Formula & Case & Functional & Remark & Result \\
\hline
Mo(211) without adsorbates & recoil ejection of Mo from the surface, kick along the outward normal to the Mo atom, which has 12 Mo-Mo bonds to the surface and lies 1.05 Å below the highest atom, 0.97 nm² cell at 0 K, one trajectory after a recoil of 9.333 eV & r2SCAN molecular dynamics & - & net potential-energy increase ΔEp after 13.67 fs 1.24 eV; net potential-energy increase ΔEp after 25.2 fs 2.35 eV; net potential-energy increase ΔEp after 40.13 fs 3.10 eV; net potential-energy increase ΔEp after 53.23 fs 3.67 eV; net potential-energy increase ΔEp after 70.12 fs 4.69 eV; net potential-energy increase ΔEp after 89.11 fs 5.73 eV \\
monolayer MoS2 with 2.9 F per nm² added & recoil ejection of F from the surface, kick along the outward normal to the F atom, which has 1 F-Mo bond to the surface and is outermost, 1.40 nm² cell at 0 K, one trajectory after a recoil of 5.591 eV & r2SCAN molecular dynamics & - & net potential-energy increase ΔEp after 7.44 fs 1.27 eV; net potential-energy increase ΔEp after 16.35 fs 2.76 eV; net potential-energy increase ΔEp after 27.52 fs 3.67 eV; net potential-energy increase ΔEp after 41.04 fs 4.01 eV; net potential-energy increase ΔEp after 56.3 fs 4.06 eV \\
F/Si(100) at a coverage of 13.5 atoms/nm² (starting from the clean p(2×2) buckled-dimer surface) & one impact of a neutral 35 eV Ar atom, incident along the normal, on a line that passes 0.72 Å from F 1.0 Å above the top and 1.81 Å from Si 0.2 Å below the top, slab at 0 K, depths below the host's highest atom, negative above it & r2SCAN molecular dynamics & one trajectory, not a mean & net potential-energy increase ΔEp after 1 fs -0.01 eV; net potential-energy increase ΔEp after 6 fs 0.11 eV; net potential-energy increase ΔEp after 11 fs 1.56 eV; net potential-energy increase ΔEp after 16.4 fs 8.76 eV; net potential-energy increase ΔEp after 18.8 fs 11.65 eV; net potential-energy increase ΔEp after 23.3 fs 11.98 eV \\
2×1 reconstructed Si0.5Ge0.5(100) surface, each dimer atom bearing one H, with O added at a density of 6.5 per square nanometre & recoil ejection of SiO from the surface, kick along the outward normal to the group SiO as a whole with ligands that it shared with its neighbours, which has 1 Si-Ge, 2 Si-O and 1 O-Si bonds to the surface and whose Si lies 2.45 Å below the highest atom, 1.22 nm² cell at 0 K, one trajectory after a recoil of 17.73 eV & r2SCAN molecular dynamics & - & net potential-energy increase ΔEp after 6.22 fs 2.66 eV; net potential-energy increase ΔEp after 13.17 fs 6.41 eV; net potential-energy increase ΔEp after 21.6 fs 9.15 eV; net potential-energy increase ΔEp after 32.1 fs 10.97 eV; net potential-energy increase ΔEp after 44.1 fs 11.90 eV; net potential-energy increase ΔEp after 61.56 fs 12.03 eV \\